Relaxed structures from a DFT study of Pd on In's site in InAl3P4 (P-43m)

They can include metastable forms and reference structures, such as a clean host or a free molecule. Learned potentials proposed many of the starting structures, and made any amorphous part.

A periodic cell (Al36In11P48Pd, atomic moments summing to 1.8 μB), relaxed in r2SCAN:
96
Lattice="5.5794 11.1589 5.5794 5.5794 5.5794 -11.1589 -5.5794 11.1589 -5.5794" pbc="T T T"
Pd 0.002 16.738 -16.733
P 1.379 18.129 -15.357
Al 0.009 13.98 -13.975
Al 2.761 16.742 -13.975
P 1.457 15.29 -12.616
P 4.11 23.781 -12.624
In -0.002 11.172 -11.158
Al 2.789 13.957 -11.16
In 0.001 16.752 -11.168
Al 2.787 19.525 -11.158
Al 2.819 8.347 -11.146
P 4.127 9.71 -9.702
P 1.462 12.626 -9.695
P -1.447 15.291 -9.709
P 4.126 15.291 -9.705
P 1.457 18.195 -9.697
P 7.054 18.198 -9.682
P 4.134 20.866 -9.713
Al 2.812 5.594 -8.397
Al 5.574 8.349 -8.395
Al -0.007 8.383 -8.362
Al 2.789 11.158 -8.367
Al 0.002 13.96 -8.366
Al 5.581 13.957 -8.369
Al 2.789 16.739 -8.365
Al 5.58 19.528 -8.365
Al 2.796 22.317 -8.375
Al -2.815 11.174 -8.341
P 7.036 9.687 -7.05
P 4.122 23.796 -7.057
P 4.116 7.048 -7.043
P 1.453 9.712 -7.027
P -1.46 12.631 -7.04
P 4.117 12.628 -7.041
P 1.451 15.296 -7.021
P 7.037 15.289 -7.036
P 4.115 18.202 -7.031
P 7.048 20.845 -7.024
P 1.45 20.876 -7.031
Al 2.793 2.801 -5.583
In 0 5.592 -5.58
Al -2.818 8.404 -5.572
Al 2.794 8.379 -5.578
In -0.009 11.17 -5.579
In 5.592 11.172 -5.594
Al -2.819 13.928 -5.585
Al 2.79 13.957 -5.574
Al 8.395 13.983 -5.584
In -0.015 16.752 -5.566
In 5.588 16.752 -5.581
Al 2.78 19.537 -5.574
P 9.774 15.359 -4.192
P 1.463 7.047 -4.117
P -1.46 9.712 -4.123
P 4.136 9.716 -4.128
P 1.46 12.617 -4.124
P 7.058 12.633 -4.127
P -1.473 15.265 -4.125
P 4.127 15.299 -4.128
P 1.451 18.213 -4.099
P 7.031 18.21 -4.115
P 4.102 20.875 -4.11
Al 0.013 2.769 -2.761
Al -2.785 5.574 -2.783
Al 2.792 5.579 -2.792
Al -0.002 8.379 -2.791
Al 5.583 8.376 -2.789
Al 2.792 11.16 -2.791
Al -0.001 13.946 -2.793
Al 5.583 13.958 -2.798
Al 2.783 16.739 -2.781
Al -0.009 19.56 -2.761
P 1.457 4.132 -1.453
P -1.459 7.046 -1.46
P 4.116 7.048 -1.462
P 1.454 9.711 -1.454
P -1.474 12.622 -1.474
P 4.125 12.624 -1.464
P 7.048 15.294 -1.475
P 4.099 18.217 -1.455
P 1.445 15.285 -1.446
P 1.381 20.941 -1.385
In 0 5.588 0
Al 2.789 8.378 0.003
In -0.001 11.176 0
In 5.576 11.172 0.007
Al 2.792 13.948 0.003
In 0 16.762 0
P 1.458 7.043 1.459
P 4.123 9.71 1.458
P 7.043 12.625 1.456
P 4.134 15.266 1.47
P 1.466 18.198 1.466
Al 2.784 5.575 2.784
Al 2.82 11.161 2.821
P 4.206 12.545 4.205

A periodic cell (Al36In11P48Pd, charge +2, atomic moments summing to 0.6 μB), relaxed in r2SCAN:
96
Lattice="5.5794 11.1589 5.5794 5.5794 5.5794 -11.1589 -5.5794 11.1589 -5.5794" pbc="T T T"
Al 0.049 13.983 -13.965
Al 2.803 11.156 -13.931
P 1.462 15.29 -12.592
P 4.111 18.2 -12.625
P 4.11 23.767 -12.621
Pd 5.57 5.613 -11.166
In -0.011 11.191 -11.153
Al 2.78 19.523 -11.164
In 5.576 22.326 -11.155
Al 2.784 8.369 -11.123
Al 2.799 13.952 -11.145
In 0.004 16.751 -11.148
P 4.127 9.717 -9.713
P 1.458 12.623 -9.695
P 7.038 12.631 -9.698
P -1.449 15.289 -9.701
P 4.123 15.3 -9.699
P 1.453 18.205 -9.696
P 7.04 18.215 -9.692
P 4.122 20.864 -9.713
Al 2.794 5.646 -8.387
Al 5.535 8.343 -8.401
Al -2.801 11.229 -8.354
Al 2.786 11.163 -8.364
Al 0.016 13.976 -8.364
Al 5.565 13.954 -8.375
Al 8.352 16.728 -8.372
Al 2.785 16.752 -8.362
Al 5.569 19.535 -8.361
Al 2.797 22.33 -8.387
Al -0.021 8.4 -8.349
P 7.026 9.67 -7.073
P 4.128 23.808 -7.068
P 4.122 7.044 -7.024
P 1.459 9.708 -7.03
P -1.432 12.627 -7.035
P 4.116 12.627 -7.036
P 1.455 15.31 -7.012
P 7.008 15.306 -7.039
P 9.754 18.107 -6.96
P 4.099 18.223 -7.024
P 1.452 20.893 -7.039
P 7.04 20.852 -7.018
Al 2.808 2.821 -5.596
In 0.008 5.603 -5.577
Al 2.797 8.391 -5.57
In 0.021 11.173 -5.573
In 5.592 11.171 -5.609
Al -2.804 13.93 -5.622
Al 2.787 13.964 -5.57
Al 8.378 13.989 -5.634
In -0.02 16.757 -5.559
In 5.553 16.762 -5.583
Al 2.76 19.555 -5.572
Al -2.792 8.397 -5.525
P -4.184 12.478 -4.201
P 9.802 15.394 -4.214
P 1.472 7.041 -4.119
P -1.419 9.708 -4.116
P 4.145 9.726 -4.127
P 1.468 12.625 -4.116
P 7.064 12.65 -4.144
P -1.483 15.254 -4.126
P 4.112 15.312 -4.12
P 1.435 18.237 -4.078
P 7.003 18.216 -4.118
P 4.086 20.886 -4.102
Al 0.036 2.785 -2.776
Al 2.803 5.585 -2.789
Al 0.024 8.371 -2.775
Al 5.586 8.386 -2.79
Al -2.773 11.119 -2.783
Al 2.801 11.169 -2.789
Al -0.002 13.944 -2.791
Al 5.578 13.972 -2.813
Al 2.77 16.75 -2.77
Al -0.055 19.575 -2.757
P -1.454 7.05 -1.455
P 4.127 7.049 -1.455
P 4.133 12.639 -1.469
P 7.05 15.302 -1.488
P 1.453 4.138 -1.448
P 1.466 9.719 -1.448
P 1.445 15.284 -1.446
P 4.098 18.222 -1.443
P 1.382 20.976 -1.331
In 0.003 5.605 0.001
Al 2.789 8.375 -0.003
In 0 11.168 0.001
In 5.573 11.182 -0.009
Al 2.796 13.953 0
P 4.117 9.729 1.449
P 7.038 12.638 1.437
P 4.14 15.266 1.474
P 1.466 18.186 1.467
Al 2.772 5.569 2.773

A periodic cell (Al18In5P24Pd, charge +2, net moment 1 μB), relaxed in HSE06:
48
Lattice="-5.5794 -5.5794 5.5794 -5.5794 5.5794 5.5794 -5.5794 0 -11.1589" pbc="T T T"
P -7.06 1.475 -7.011
Al -8.369 -2.808 -5.671
In -5.593 -0.013 -5.558
Al -8.365 2.817 -5.528
P -9.805 -4.26 -4.287
P -7.084 -1.503 -4.152
P -9.704 1.449 -4.143
Al -11.098 2.852 -2.852
Al -11.221 -2.835 -2.833
Al -2.806 -0.074 -2.765
Al -8.377 -0.023 -2.805
Al -5.572 2.758 -2.777
P -7.082 -4.15 -1.507
P -9.704 -1.53 -1.517
P -4.197 -1.462 -1.459
P -7.045 1.425 -1.455
P -12.574 1.503 -1.532
P -15.285 -1.314 -1.395
P -9.707 4.135 -1.448
In -11.135 -0.01 -0.07
Al -8.38 -2.829 -0.008
In -5.617 -0.011 0.048
Al -8.376 2.765 -0.009
P -12.56 -1.457 1.438
P -1.47 -1.304 1.382
P -9.71 1.429 1.438
P -7.05 4.139 1.433
P -9.68 -4.151 1.488
P -7.05 -1.529 1.497
P -4.185 1.504 1.514
Al -13.953 -0.078 2.747
Al -5.543 -2.837 2.817
Al -8.38 -0.024 2.784
Al -2.838 0.072 2.817
Al -11.19 2.756 2.756
Al -5.66 2.851 2.832
P -9.678 -1.5 4.13
P -4.133 -1.452 4.105
P -7.057 1.451 4.125
P -6.97 -4.256 4.282
In -11.163 -0.011 5.537
Al -8.389 2.822 5.513
In -5.589 0.007 5.568
Pd -5.59 5.498 5.567
Al -8.394 -2.801 5.653
P -7.047 -1.447 7.036
P -9.699 1.477 6.998
Al -8.34 0.07 8.325

A periodic cell (Al18In5P24Pd, charge +1), relaxed in HSE06 with forces of up to 0.10 eV/Å left:
48
Lattice="-5.5794 -5.5794 5.5794 -5.5794 5.5794 5.5794 -5.5794 0 -11.1589" pbc="T T T"
P -7.045 1.454 -7.044
Al -8.361 -2.823 -5.667
In -5.583 -0.013 -5.577
Al -8.329 2.823 -5.573
P -9.761 -4.311 -4.358
P -7.077 -1.491 -4.164
P -9.696 1.485 -4.157
Al -11.18 -2.894 -2.895
Al -11.135 2.906 -2.904
Al -13.87 0.05 -2.847
Al -8.381 -0.009 -2.818
Al -5.565 2.763 -2.778
Al -2.813 -0.059 -2.738
P -12.549 1.519 -1.551
P -7.08 -4.151 -1.502
P -9.706 -1.538 -1.541
P -4.21 -1.465 -1.451
P -7.046 1.43 -1.45
P -9.702 4.136 -1.474
P -15.191 -1.263 -1.387
In -11.13 -0.01 -0.088
Al -8.38 -2.819 -0.008
Al -8.378 2.779 -0.008
In -5.622 -0.011 0.067
P -12.547 -1.461 1.432
P -1.558 -1.252 1.374
P -9.712 1.432 1.434
P -9.681 -4.153 1.484
P -7.049 -1.537 1.521
P -4.213 1.521 1.537
P -7.056 4.14 1.458
Al -13.946 -0.062 2.722
Al -8.376 -0.009 2.798
Al -2.887 0.053 2.83
Al -11.197 2.763 2.758
Al -5.581 -2.895 2.876
Al -5.624 2.908 2.887
P -9.687 -1.486 4.142
P -4.162 -1.471 4.127
P -7.063 1.486 4.14
P -7.014 -4.299 4.346
In -11.174 -0.009 5.558
In -5.589 0.023 5.569
Al -8.421 2.829 5.558
Pd -5.592 5.405 5.56
Al -8.407 -2.815 5.65
P -7.018 -1.468 7.012
P -9.71 1.457 7.028

A periodic cell (Al18In5P24Pd, net moment 3 μB), relaxed in HSE06:
48
Lattice="-5.5794 -5.5794 5.5794 -5.5794 5.5794 5.5794 -5.5794 0 -11.1589" pbc="T T T"
P -7.051 1.474 -7.026
Al -8.395 -2.811 -5.602
In -5.587 0.004 -5.576
Al -8.395 2.824 -5.571
P -9.78 -4.19 -4.202
P -7.053 -1.473 -4.138
P -9.7 1.453 -4.128
Al -11.177 -2.812 -2.819
Al -8.368 -0.007 -2.795
Al -2.759 -0.003 -2.763
Al -11.144 2.822 -2.823
P -7.049 -4.134 -1.475
P -9.704 -1.48 -1.478
P -4.129 -1.454 -1.462
P -7.03 1.447 -1.454
P -12.605 1.478 -1.481
P -9.704 4.133 -1.454
Al -8.367 -2.798 -0.003
In -11.157 -0.002 -0.027
In -5.572 -0.002 0.018
Al -8.367 2.79 -0.004
P -1.383 -1.378 1.382
P -9.703 1.449 1.449
P -7.033 4.133 1.448
P -9.686 -4.134 1.468
P -12.604 -1.451 1.453
P -7.028 -1.477 1.47
P -4.13 1.48 1.477
Al -11.151 -2.794 2.79
Al -5.559 -2.812 2.812
Al -13.975 -0.004 2.756
Al -8.367 -0.008 2.787
Al -2.763 0.017 2.764
Al -11.166 2.786 2.782
Al -5.592 2.825 2.817
P -9.682 -1.475 4.13
P -4.107 -1.442 4.105
P -7.038 1.455 4.121
P -6.956 -4.19 4.197
Pd -5.58 -5.576 5.579
Al -8.34 -2.811 5.596
In -11.147 0.002 5.566
In -5.579 -0.003 5.575
Al -8.341 2.822 5.567
P -7.05 -1.44 7.049
P -9.688 1.473 7.02
Al -8.394 0.019 8.389
P -9.776 -1.374 9.776

A periodic cell (Al18In5P24Pd, charge -1, net moment 2 μB), relaxed in HSE06:
48
Lattice="-5.5794 -5.5794 5.5794 -5.5794 5.5794 5.5794 -5.5794 0 -11.1589" pbc="T T T"
P -7.04 1.467 -7.033
Al -8.406 -2.839 -5.593
In -5.58 0 -5.588
Al -8.384 2.845 -5.617
P -9.799 -4.239 -4.261
P -12.596 -1.456 -4.14
P -7.057 -1.467 -4.146
P -9.704 1.494 -4.138
Al -11.151 -2.855 -2.859
Al -5.593 -2.786 -2.797
Al -13.925 0.004 -2.81
Al -8.381 0.01 -2.811
Al -11.187 2.869 -2.848
Al -2.749 0.015 -2.733
P -7.053 -4.134 -1.475
P -9.708 -1.481 -1.491
P -4.134 -1.455 -1.458
P -7.031 1.449 -1.455
P -12.592 1.481 -1.491
P -9.695 4.132 -1.469
P -15.257 -1.335 -1.442
Al -8.369 -2.788 -0.002
In -11.159 -0.001 -0.035
In -5.574 -0.003 0.027
Al -8.366 2.798 -0.003
P -1.47 -1.323 1.431
P -9.685 -4.135 1.47
P -12.6 -1.453 1.451
P -7.025 -1.482 1.485
P -9.702 1.451 1.45
P -4.144 1.48 1.485
P -7.039 4.134 1.465
Al -13.987 0.014 2.727
Al -11.145 -2.785 2.79
Al -8.354 0.009 2.804
Al -2.811 0.004 2.804
Al -5.548 2.867 2.841
Al -5.586 -2.857 2.855
P -9.681 -1.465 4.139
P -4.139 -1.458 4.133
P -7.035 1.495 4.132
P -6.944 -4.236 4.261
Al -8.333 -2.834 5.588
In -11.156 0.003 5.58
In -5.578 0.014 5.574
Al -8.349 2.849 5.613
Pd -5.574 5.443 5.569
P -9.696 1.468 7.027

A periodic cell (Al18In5P24Pd, charge -2, net moment 1 μB), relaxed in HSE06:
48
Lattice="-5.5794 -5.5794 5.5794 -5.5794 5.5794 5.5794 -5.5794 0 -11.1589" pbc="T T T"
P -7.072 1.473 -7.04
In -5.612 0.003 -5.609
Al -8.421 2.874 -5.634
Al -8.434 -2.881 -5.549
P -9.753 -4.268 -4.164
P -7.058 -1.471 -4.146
P -9.711 1.495 -4.138
Al -11.128 -2.875 -2.849
Al -5.589 -2.777 -2.783
Al -13.936 -0.031 -2.792
Al -8.383 0.012 -2.815
Al -2.776 0.031 -2.79
Al -11.209 2.87 -2.847
P -9.713 -1.462 -1.481
P -4.118 -1.449 -1.466
P -12.604 1.472 -1.478
P -7.032 1.454 -1.462
P -9.704 4.123 -1.459
P -7.018 -4.126 -1.432
Al -8.369 -2.772 -0.001
In -11.168 0.002 -0.02
In -5.566 -0.001 0.014
Al -8.367 2.798 -0.003
P -9.72 -4.127 1.429
P -1.412 -1.301 1.409
P -7.021 -1.466 1.477
P -12.619 -1.447 1.46
P -9.704 1.456 1.458
P -4.131 1.471 1.471
P -7.032 4.124 1.453
Al -5.605 -2.879 2.847
Al -11.149 -2.777 2.777
Al -13.961 0.032 2.785
Al -8.352 0.011 2.808
Al -2.799 -0.031 2.784
Al -5.527 2.868 2.837
P -9.677 -1.472 4.138
P -4.139 -1.487 4.138
P -7.026 1.495 4.131
P -6.985 -4.272 4.163
Al -8.301 -2.879 5.544
In -11.123 0.002 5.6
In -5.578 -0.003 5.575
Al -8.315 2.874 5.627
Pd -5.574 5.567 5.573
P -7.015 -1.486 7.015
P -9.665 1.472 7.033
P -9.74 -1.309 9.734

A periodic cell (Al18In5P24Pd, charge -3), relaxed in HSE06:
48
Lattice="-5.5794 -5.5794 5.5794 -5.5794 5.5794 5.5794 -5.5794 0 -11.1589" pbc="T T T"
P -7.045 1.455 -7.062
Al -8.425 2.833 -5.658
In -5.585 0.012 -5.613
Al -8.444 -2.849 -5.537
P -9.793 -4.204 -4.207
P -12.515 4.207 -4.216
P -7.033 -1.45 -4.141
P -9.71 1.471 -4.134
Al -11.122 -2.846 -2.859
Al -5.582 -2.768 -2.776
Al -8.38 0.009 -2.808
Al -11.233 2.829 -2.845
Al -14.008 -0.062 -2.727
Al -2.716 0.062 -2.734
P -7.038 -4.128 -1.451
P -4.09 -1.457 -1.461
P -9.716 -1.446 -1.459
P -12.635 1.457 -1.453
P -7.029 1.46 -1.462
P -9.706 4.117 -1.478
Al -8.368 -2.769 0
In -11.188 0.003 -0.005
In -5.544 0.002 -0.002
Al -8.369 2.811 -0.003
P -9.7 -4.129 1.448
P -4.099 1.458 1.447
P -12.644 -1.455 1.454
P -7.016 -1.445 1.454
P -9.706 1.461 1.458
P -7.032 4.115 1.473
Al -2.728 -0.065 2.719
Al -14.018 0.062 2.728
Al -11.156 -2.768 2.77
Al -8.355 0.008 2.802
Al -5.503 2.828 2.837
Al -5.612 -2.847 2.854
P -9.704 -1.451 4.134
P -4.111 -1.458 4.112
P -7.03 1.474 4.128
P -6.942 -4.202 4.2
P -4.213 4.201 4.205
Al -8.291 -2.846 5.531
In -11.153 0.01 5.605
In -5.579 -0.026 5.574
Al -8.31 2.835 5.654
P -7.043 -1.457 7.042
P -9.692 1.455 7.054
Pd -11.155 -0.001 11.15

A periodic cell (Al18In5P24Pd, charge +3), relaxed in HSE06:
48
Lattice="-5.5794 -5.5794 5.5794 -5.5794 5.5794 5.5794 -5.5794 0 -11.1589" pbc="T T T"
Al -8.366 0.098 -8.361
P -7.062 1.498 -6.988
Al -8.354 -2.777 -5.67
Pd -11.165 -5.565 -5.569
In -5.591 -0.001 -5.538
Al -8.378 2.82 -5.484
P -9.802 -4.219 -4.23
P -7.074 -1.5 -4.135
P -12.642 -1.418 -4.095
P -9.69 1.428 -4.122
Al -11.24 -2.781 -2.784
Al -2.798 -0.075 -2.789
Al -8.355 -0.025 -2.783
Al -11.052 2.82 -2.811
Al -5.565 2.76 -2.773
P -7.065 -4.137 -1.5
P -9.687 -1.516 -1.497
P -4.175 -1.448 -1.459
P -7.033 1.439 -1.45
P -12.576 1.505 -1.509
P -15.382 -1.329 -1.351
P -9.703 4.149 -1.425
In -11.124 -0.006 -0.052
Al -8.365 -2.826 -0.003
In -5.604 -0.001 0.039
Al -8.367 2.769 -0.006
P -12.557 -1.444 1.449
P -1.374 -1.346 1.362
P -9.698 1.44 1.444
P -7.033 4.151 1.416
P -9.67 -4.136 1.49
P -7.038 -1.512 1.485
P -4.161 1.509 1.509
Al -5.499 -2.783 2.775
Al -13.934 -0.077 2.781
Al -8.378 -0.029 2.772
Al -11.172 2.76 2.762
Al -5.687 2.824 2.805
P -9.658 -1.505 4.123
P -4.095 -1.425 4.088
P -7.047 1.427 4.115
P -6.933 -4.222 4.228
In -11.138 -0.006 5.526
Al -8.359 2.816 5.479
In -5.577 0.01 5.574
Al -8.377 -2.779 5.665
P -9.679 1.493 6.985
Al -8.369 0.099 8.356

A periodic cell (Al18In5P24Pd, charge -1), relaxed in HSE06:
48
Lattice="-5.5794 -5.5794 5.5794 -5.5794 5.5794 5.5794 -5.5794 0 -11.1589" pbc="T T T"
P -7.102 1.501 -7.017
Al -8.433 -2.92 -5.564
In -5.644 -0.001 -5.604
Al -8.423 2.926 -5.607
P -12.574 -1.516 -4.163
P -7.089 -1.493 -4.153
P -9.731 -4.366 -4.144
P -9.717 1.518 -4.147
Al -13.872 0.008 -2.855
Al -11.18 2.918 -2.85
Al -11.137 -2.914 -2.85
Al -5.599 -2.788 -2.794
Al -8.394 0.012 -2.823
Al -2.829 -0.007 -2.839
P -9.713 -1.489 -1.504
P -4.151 -1.442 -1.471
P -7.036 1.442 -1.466
P -12.577 1.494 -1.508
P -7 -4.129 -1.418
P -9.7 4.133 -1.434
Al -8.369 -2.781 -0.002
In -11.148 0.004 -0.04
In -5.584 0.001 0.034
Al -8.367 2.78 -0.003
P -9.737 -4.129 1.415
P -1.448 -1.203 1.447
P -7.035 4.134 1.429
P -7.021 -1.492 1.499
P -12.586 -1.439 1.463
P -9.698 1.445 1.463
P -4.159 1.495 1.501
Al -5.596 -2.915 2.846
Al -11.14 -2.787 2.786
Al -13.908 -0.005 2.833
Al -8.341 0.011 2.816
Al -2.864 0.01 2.847
Al -5.553 2.918 2.843
P -7.009 -4.367 4.142
P -9.647 -1.495 4.143
P -7.02 1.52 4.139
P -4.158 -1.517 4.157
Al -8.303 -2.917 5.557
In -11.09 -0.003 5.595
In -5.578 0.009 5.574
Al -8.313 2.925 5.6
Pd -5.578 5.545 5.576
P -9.634 1.501 7.011
P -9.706 -1.206 9.703

A periodic cell (Al18In5P24Pd, charge +1, net moment 2 μB), relaxed in HSE06:
48
Lattice="-5.5794 -5.5794 5.5794 -5.5794 5.5794 5.5794 -5.5794 0 -11.1589" pbc="T T T"
P -7.077 1.498 -7.002
Al -8.393 -2.842 -5.62
In -5.613 -0.002 -5.57
Al -8.398 2.865 -5.545
P -9.763 -4.276 -4.174
P -12.61 -1.463 -4.125
P -7.079 -1.497 -4.144
P -9.703 1.47 -4.135
Al -11.19 -2.838 -2.812
Al -8.374 -0.008 -2.803
Al -2.81 -0.044 -2.812
Al -5.566 2.776 -2.782
Al -11.115 2.863 -2.832
P -7.035 -4.134 -1.463
P -9.7 -1.5 -1.496
P -4.16 -1.447 -1.464
P -7.035 1.438 -1.457
P -12.577 1.5 -1.507
P -9.703 4.137 -1.432
Al -8.368 -2.807 -0.002
In -11.137 -0.001 -0.043
In -5.594 -0.003 0.035
Al -8.366 2.775 -0.003
P -1.412 -1.278 1.404
P -7.03 4.141 1.425
P -9.702 -4.136 1.457
P -7.031 -1.503 1.491
P -12.576 -1.444 1.456
P -9.698 1.44 1.452
P -4.158 1.498 1.499
Al -5.547 -2.843 2.811
Al -13.926 -0.043 2.805
Al -8.361 -0.01 2.795
Al -2.821 0.059 2.819
Al -11.172 2.775 2.773
Al -5.619 2.861 2.821
P -9.657 -1.497 4.135
P -4.124 -1.466 4.12
P -7.033 1.471 4.126
P -6.984 -4.28 4.18
Al -8.336 2.864 5.537
Pd -5.577 -5.576 5.578
Al -8.344 -2.839 5.614
In -11.119 -0.001 5.559
In -5.578 0.008 5.575
P -9.659 1.498 7
Al -8.335 0.057 8.334
P -9.746 -1.285 9.745

A periodic cell (Al18In5P24Pd, net moment 1 μB), relaxed in HSE06 with forces of up to 0.12 eV/Å left:
48
Lattice="-5.5794 -5.5794 5.5794 -5.5794 5.5794 5.5794 -5.5794 0 -11.1589" pbc="T T T"
P -7.086 1.488 -7.011
Al -8.432 -2.89 -5.607
In -5.623 -0.008 -5.58
Al -8.405 2.889 -5.593
P -9.821 -4.344 -4.25
P -7.098 -1.505 -4.161
P -9.721 1.505 -4.148
Al -11.175 -2.894 -2.857
Al -11.174 2.898 -2.851
Al -5.612 -2.805 -2.81
Al -8.397 -0.002 -2.825
Al -2.793 -0.031 -2.783
Al -5.571 2.775 -2.789
P -7.056 -4.146 -1.475
P -9.718 -1.51 -1.516
P -4.17 -1.454 -1.472
P -15.239 -1.24 -1.494
P -7.048 1.432 -1.463
P -12.583 1.495 -1.517
P -9.714 4.132 -1.446
In -11.154 -0.009 -0.055
Al -8.38 -2.806 -0.008
In -5.602 -0.012 0.036
Al -8.378 2.776 -0.008
P -9.71 1.433 1.447
P -7.043 4.134 1.428
P -9.705 -4.147 1.459
P -7.038 -1.514 1.499
P -12.59 -1.45 1.453
P -1.517 -1.231 1.472
P -4.176 1.495 1.499
Al -5.582 -2.896 2.843
Al -13.968 -0.03 2.765
Al -8.361 -0.004 2.805
Al -5.585 2.897 2.831
Al -2.891 0.04 2.867
P -9.662 -1.506 4.14
P -4.17 -1.493 4.149
P -7.04 1.506 4.129
P -6.946 -4.344 4.237
Al -8.328 -2.886 5.59
In -11.132 -0.007 5.558
In -5.59 0.02 5.569
Al -8.353 2.89 5.577
Pd -5.589 5.333 5.566
P -7.006 -1.493 6.994
P -9.673 1.487 6.997
Al -8.287 0.037 8.274

A periodic cell (Al18In5P24Pd, charge +2, net moment 1 μB), relaxed in DD-RSH-CAM:
48
Lattice="-5.5794 -5.5794 5.5794 -5.5794 5.5794 5.5794 -5.5794 0 -11.1589" pbc="T T T"
P -7.064 1.48 -7.009
Al -8.373 -2.811 -5.672
In -5.594 -0.013 -5.558
Al -8.369 2.822 -5.528
P -9.808 -4.259 -4.287
P -7.09 -1.507 -4.152
P -9.702 1.451 -4.142
Al -11.097 2.855 -2.855
Al -11.224 -2.837 -2.835
Al -2.802 -0.075 -2.761
Al -8.378 -0.024 -2.806
Al -5.572 2.757 -2.776
P -7.087 -4.149 -1.511
P -9.702 -1.535 -1.522
P -4.196 -1.465 -1.462
P -7.046 1.425 -1.456
P -12.576 1.508 -1.536
P -15.285 -1.312 -1.399
P -9.705 4.133 -1.45
In -11.136 -0.01 -0.073
Al -8.38 -2.83 -0.008
Al -8.376 2.764 -0.009
In -5.615 -0.012 0.05
P -12.561 -1.459 1.44
P -1.471 -1.303 1.385
P -9.708 1.429 1.44
P -7.052 4.138 1.434
P -9.676 -4.15 1.492
P -7.052 -1.534 1.501
P -4.184 1.508 1.519
Al -13.957 -0.078 2.744
Al -5.54 -2.839 2.819
Al -8.379 -0.025 2.785
Al -2.837 0.073 2.816
Al -11.191 2.756 2.755
Al -5.662 2.853 2.835
P -9.672 -1.505 4.129
P -4.129 -1.453 4.101
P -7.06 1.453 4.124
P -6.966 -4.256 4.281
In -11.162 -0.012 5.536
Al -8.385 2.826 5.513
In -5.589 0.007 5.568
Pd -5.589 5.498 5.568
Al -8.389 -2.805 5.654
P -7.05 -1.447 7.039
P -9.695 1.481 6.997
Al -8.342 0.072 8.326

A periodic cell (Al18In5P24Pd, charge +1), relaxed in DD-RSH-CAM:
48
Lattice="-5.5794 -5.5794 5.5794 -5.5794 5.5794 5.5794 -5.5794 0 -11.1589" pbc="T T T"
P -7.049 1.458 -7.043
Al -8.363 -2.825 -5.669
In -5.583 -0.013 -5.576
Al -8.331 2.827 -5.574
P -9.763 -4.313 -4.362
P -7.081 -1.494 -4.163
P -9.694 1.488 -4.156
Al -11.182 -2.898 -2.898
Al -11.136 2.91 -2.907
Al -8.382 -0.009 -2.819
Al -13.87 0.051 -2.847
Al -5.564 2.763 -2.777
Al -2.81 -0.06 -2.735
P -12.55 1.524 -1.556
P -7.084 -4.15 -1.506
P -9.704 -1.544 -1.546
P -4.208 -1.468 -1.455
P -7.047 1.431 -1.451
P -9.7 4.133 -1.477
P -15.188 -1.259 -1.389
In -11.131 -0.011 -0.091
Al -8.38 -2.82 -0.008
Al -8.378 2.779 -0.008
In -5.621 -0.012 0.069
P -12.548 -1.462 1.435
P -1.562 -1.249 1.376
P -9.71 1.433 1.436
P -9.677 -4.152 1.488
P -7.051 -1.541 1.526
P -4.213 1.525 1.541
P -7.058 4.138 1.46
Al -13.949 -0.063 2.719
Al -8.375 -0.009 2.799
Al -2.888 0.055 2.831
Al -11.198 2.763 2.758
Al -5.58 -2.898 2.878
Al -5.623 2.913 2.891
P -9.682 -1.49 4.141
P -4.16 -1.473 4.124
P -7.065 1.489 4.138
P -7.011 -4.301 4.35
In -11.174 -0.009 5.557
In -5.588 0.023 5.569
Al -8.42 2.832 5.559
Pd -5.592 5.402 5.561
Al -8.404 -2.817 5.652
P -7.019 -1.469 7.015
P -9.707 1.46 7.028

A periodic cell (Al18In5P24Pd, net moment 3 μB), relaxed in DD-RSH-CAM:
48
Lattice="-5.5794 -5.5794 5.5794 -5.5794 5.5794 5.5794 -5.5794 0 -11.1589" pbc="T T T"
Al -8.345 0.017 -8.384
P -7.046 1.476 -7.024
Al -8.389 -2.807 -5.599
In -5.585 -0.001 -5.577
Al -8.395 2.82 -5.57
P -9.775 -4.19 -4.201
P -7.05 -1.471 -4.132
P -9.7 1.454 -4.124
Al -11.173 -2.809 -2.816
Al -8.367 -0.006 -2.793
Al -2.766 -0.004 -2.767
Al -11.147 2.82 -2.821
Al -5.575 2.786 -2.789
P -7.044 -4.131 -1.473
P -9.7 -1.478 -1.475
P -4.13 -1.453 -1.458
P -7.033 1.449 -1.451
P -12.61 1.477 -1.482
P -9.701 4.131 -1.459
Al -8.367 -2.8 -0.003
In -11.159 -0.002 -0.03
In -5.575 0 0.019
Al -8.368 2.793 -0.002
P -1.389 -1.376 1.385
P -9.703 1.448 1.445
P -7.032 4.135 1.449
P -9.692 -4.131 1.467
P -12.604 -1.451 1.451
P -7.033 -1.476 1.467
P -4.127 1.477 1.478
Al -5.565 -2.811 2.809
Al -13.968 -0.004 2.759
Al -8.368 -0.006 2.785
Al -11.162 2.786 2.781
Al -5.592 2.821 2.814
P -9.682 -1.475 4.123
P -4.11 -1.45 4.107
P -7.036 1.453 4.119
P -6.961 -4.191 4.197
Pd -5.579 -5.575 5.58
Al -8.345 -2.808 5.595
In -11.145 -0.001 5.564
In -5.576 0 5.575
Al -8.341 2.818 5.566
P -7.045 -1.444 7.045
P -9.691 1.475 7.019
Al -8.391 0.017 8.379
P -9.772 -1.374 9.772
